Simulation summary

TASK on r²SCAN geometries gives InGaZnO4:Nb (R3m, 11.1% substitution on the Zn site, [Nb] = 1.4×10²¹ cm⁻³) (crystal with Ga and Zn in separate layers, periodic array of neutral dopants, at the undoped r2SCAN lattice, no spin-orbit coupling) (remark: not checked against measurements) a calculated host Eg without dopants of 2.671 eV.
harmonic transition-state theory on r²SCAN+rVV10//rev-vdW-DF2 predicts that the reaction CH4* → CH3* + H* on Al/Ni-terminated NiAl(110) precovered with 5.3 CH3 per nm² (0.94 nm² cell) (remark: the same calculation in rev-vdW-DF2 missed its lab check on clean surfaces' barriers) has a log10 of the forward rate constant in s⁻¹ at 200 °C of -3.1, a log10 of the forward rate constant in s⁻¹ at 300 °C of -0.7, a log10 of the forward rate constant in s⁻¹ at 400 °C of 0.9, a log10 of the backward rate constant in site⁻¹ s⁻¹ at 300 °C and unit coverages of 3.6 and a log10 of the probability of reaction per impinging gas molecule at 300 °C, provided the layer does not block it of -12.0.
HSE06 on r²SCAN+rVV10 geometries predicts that tantalum-doped 2H-WS2 (P63/mmc) at a doping level of 7.7×10²⁰ atoms/cm³ (4.17% W-site substitution) (bulk layered crystal, periodic array of neutral dopants, at the undoped r2SCAN+rVV10 lattice, no spin-orbit coupling) (remark: not checked against measurements) has a VBM position above EF in the charged, jellium-compensated undoped cell with the same hole count of 0.469 eV.
r²SCAN gives an excess Cu atom in non-crystalline TeO2 (charge +1, mean over cells' lowest sites) (remark: this method missed its lab check; a learned potential made the glass) a shortest interatomic distance from Cu of 1.88 angstrom.
HSE06 predicts that the complex formed by a vacancy on the N sublattice and a H interstitial in h-BN (P6_3/mmc, hexagonal) (at the measured lattice, charge +1, spin 1/2, about Cs symmetry) (remark: this charge is never the stable one) has a spin population summed over all B atoms of 0.74 electrons, a spin population summed over all H atoms of 0.13 electrons and a spin population summed over all N atoms of 0.13 electrons.
optB88-vdW//rev-vdW-DF2 predicts that the bond scission of adsorbed CH3CH2CH3 that gives CH3CH2CH2* and H* on tungsten (110) (remark: the same calculation in rev-vdW-DF2 missed its lab check) has an activation energy (Ea) relative to the adsorbed reactant state of 0.77 eV and a transition-state energy referenced to the vapour-phase reactant of 0.33 eV.
r²SCAN predicts that an O atom (bonded to 3 In and 1 Zn; 2.91 Å from the defect) at interstitial H (charge -1; as H on metal; nearest metals In at 1.9 Å, Zn at 2.0 Å, In at 2.0 Å, Ga at 3.2 Å and In at 3.5 Å) in a-In–Ga–Zn–O with cation ratio In:Ga:Zn = 4:1:1 (remark: not checked against measurements; a learned potential made the glass; usually not the lowest form at this charge; without the cell's charged background, about 0.2 eV higher per unit of positive charge; with the core hole its sign may differ) has an initial-state chemical shift of the O 1s binding energy from its mean in the defect-free film of 0.10 eV and an initial-state O 1s core-level binding energy shift relative to the same atom in the defect-free structure of -0.13 eV.
r²SCAN+rVV10//rev-vdW-DF2 predicts that the reaction IrO(Cp)* → IrO* + (Cp)* on Ir(211) (remark: the same calculation in rev-vdW-DF2 missed its lab check; no saddle, as the path falls straight to the products; the top lies below the separated reactants or products) has an activation energy along the proposed path, from the adsorbed reactant of -0.07 eV.
optB88-vdW//rev-vdW-DF2 gives the bond scission of adsorbed CH3N(C)CH2C that gives CH3N(C)CHC* and H* on nickel (111) (remark: not checked against measurements) a reaction energy at infinite separation of the adsorbed species of 0.01 eV.
ωB97M-V//ωB97X-D3(BJ) predicts that the gas-phase dissociative ionization e⁻ + BH3(thf) → BH3 + THF⁺ + 2 e⁻ (thf: tetrahydrofuran) (remark: not checked against measurements) has a thermochemical threshold Eth(0 K) of 10.09 eV.
scalar-relativistic Hartree-Fock predicts that the Cu + Cs system (two neutral atoms in free space) (lowest electronic state found, relative to the separate atoms) (remark: not checked against measurements) has an E_int at R = 0.3 Å of 9567.5 eV, an E_int at R = 0.35 Å of 6439.3 eV, an E_int at R = 0.45 Å of 3192.4 eV, an E_int at R = 0.5 Å of 2282.9 eV, an E_int at R = 0.6 Å of 1261.5 eV and an E_int at R = 0.7 Å of 745.9 eV.
a collision-limit estimate on r²SCAN-D4//PBE0-D3(BJ) with Lindemann falloff predicts that the gas-phase reaction Hdmpd → CH3C(CH3)CHCCH2 + CH3 (Hdmpd: 2,4-dimethyl-1,3-pentadiene, dmpd: 2,4-dimethylpentadienyl) (remark: not checked against measurements) has a log₁₀ kub (s⁻¹), upper bound at T = 300 °C and p(N2) = 100 Pa of -9.7.
transition-state theory on rev-vdW-DF2//r²SCAN+rVV10 predicts that tricarbonyl(2,3-dimethylbutadiene)ruthenium adsorbed on AlN(0001) surface terminated by NH2 on three quarters of the top Al and by NH3 on the remaining quarter (1.00 nm² cell) (remark: not checked against measurements; the polar slab has an unscreened field) has a base-10 logarithm of the rate constant for desorption of the intact molecule in s⁻¹ at 150 °C of 12.5.
r²SCAN + defect scattering theory predicts that off-center F on Al's site in CuAl (C2/m) (the 2d Al site, cell with β = 125°) (remark: not checked against measurements) has a direction-averaged residual resistivity per atomic percent in the dilute limit of 18.8 μΩ cm per at.%, a specific residual resistivity along the a axis (dilute limit) of 22.0 μΩ cm per at.%, a b-axis residual resistivity per atomic percent in the dilute limit of 15.8 μΩ cm per at.% and a Δρ0,c per at.% in the dilute limit of 15.9 μΩ cm per at.%.
ωB97M(2)//PBE0-D3(BJ) gives the gas-phase reaction Sb(NEtMe)3 → Sb(NHMe)(NEtMe)2 + C2H4 (remark: not checked against measurements) a reaction enthalpy at 298 K of 82.2 kJ mol⁻¹.
HSE06 gives interstitial hydrogen near the interface between amorphous Hf0.5Zr0.5O2 and the underlying amorphous SiO2 (4.5 Å into the amorphous Hf0.5Zr0.5O2 from interface 1, bonded to 1 O at charge +2, bonded to 1 Hf + 1 Zr at charge -2) (remark: one site in one model) a net magnetic moment (spin only) in charge state -2 of 1 μ_B, a d_min of the H atom (bond to Zr, q = -2) of 1.942 angstrom, an atomic charge of H in the intrinsic atomic orbital basis, charge state -2 of -0.30 e and a Hirshfeld spin population of the most spin-polarized atom, Zr, charge state -2 of 0.64 μ_B.
LAK on r²SCAN geometries gives an O atom (bonded to 3 Ga; 2.15 Å from the defect) at an O vacancy (charge 0; the missing O was bonded to 3 Ga; nearest metals Ga at 1.3 Å, Ga at 1.7 Å, Ga at 2.4 Å, Ga at 3.3 Å and Ga at 3.7 Å) in amorphous Ga2O3 (remark: such values missed their lab check; a learned potential made the glass) a ¹⁷O NMR quadrupolar coupling parameter C_Q of 5.82 MHz.
r²SCAN+rVV10 predicts that the etch step (*Si)(*SiF)2SiF + HF(g) → (*SiF)2SiF2 + *SiH (HF breaking the Si-Si back bond) on Si(110) with a monolayer of F (one on each outermost Si atom) (1.25 nm² cell) (remark: its k-points omit Γ, so the gap may be too wide) has a calculated thin-slab energy gap before the reaction step, taking surface states into account of 2.00 eV, a calculated gap between the highest occupied and lowest unoccupied levels of the thin slab at the TS, including surface states of 2.02 eV and a calculated post-reaction thin-slab bandgap (products adsorbed, surface states included) of 2.02 eV.
TASK on r²SCAN+rVV10 geometries predicts that niobium-doped 2H-WSe2 (P63/mmc) at a doping level of 3.2×10²⁰ atoms/cm³ (2% W-site substitution) (bulk layered crystal, periodic array of neutral dopants, at the undoped r2SCAN+rVV10 lattice, no spin-orbit coupling) (remark: not checked against measurements) has a valence band maximum minus Fermi energy for the pristine crystal with an equal number of holes in the rigid-band picture of 0.210 eV and a rigid-band DOS at EF of the host at the same p-type carrier concentration of 2.4e+21 per eV per cm³.
PBEsol predicts that Cu_ad on fcc Cu(311) (ideal cut) (remark: the same calculation in r2SCAN missed its lab check) has a diffusion barrier Em along [0-11] of 0.35 eV, an activation energy for diffusion parallel to [0-11] (sum of formation and migration energies) of 0.60 eV, a hopping barrier across [0-11] of 1.00 eV and an E_f + Em for diffusion perpendicular to [0-11] of 1.25 eV.
transition-state theory on r²SCAN-D4//PBE0-D3(BJ) gives the gas-phase reaction AsH2(OiPr) → AsH2(OH) + propene (remark: not checked against measurements) a log10 of the HPL rate constant k∞ in s⁻¹ at 200 °C of -11.0, a log10 of the HPL rate constant k∞ in s⁻¹ at 300 °C of -6.7 and a log10 of the HPL rate constant k∞ in s⁻¹ at 400 °C of -3.6.
optB86b-vdW gives a 4-layer MoSe2 slab with stacking order AbA-CaC-AbA-BcB (sites lettered from the bottom, anions in capitals) (remark: not checked against measurements) a ⟨φ⟩_2 − ⟨φ⟩_1 (layer averages of the electrostatic potential at the atoms, numbered from the lowest layer) of 58.0 mV, a ⟨φ⟩_3 − ⟨φ⟩_2 (layer averages of the electrostatic potential at the atoms, numbered from the lowest layer) of -50.3 mV and a ⟨φ⟩_4 − ⟨φ⟩_3 (layer averages of the electrostatic potential at the atoms, numbered from the lowest layer) of -60.0 mV.
r²SCAN-D4//ωB97X-D3(BJ) gives WF⁺ formation from gas-phase WHF (e⁻ + WHF → WF⁺ + H + 2e⁻) (remark: not checked against measurements) a thermochemical threshold Eth(0 K) of 11.15 eV.
r²SCAN gives an excess Ru atom in non-crystalline TaN (relaxed from the largest voids, mean over sites) (remark: a learned potential made the glass) a Bader charge of Ru at the transition state of the easiest hop of -0.22 e, a VB(Ru) at the TS of the lowest-Ea hop of 17.6 Å^3, a Ru magnetic moment at the saddle point of the easiest hop of 0.1 μ_B and a shortest interatomic distance to Ru at the saddle point of the minimum-barrier jump of 2.08 angstrom.